First-principles data

Na3SiTe3 [P2_1/c, No. 14]; r²SCAN+rVV10; volumetric mass density: 3.75 g cm⁻³; ΔE vs. competing phases: 4 meV/atom; E_coh per atom: 3.05 eV/atom; vs expt.: density = 3.7 g/cm³ (K6Sn2Te6 type, direct density measurement)
ScInS2 [R-3m, No. 166]; r²SCAN+rVV10; volumetric mass density: 4.17 g cm⁻³; E_coh per atom: 4.77 eV/atom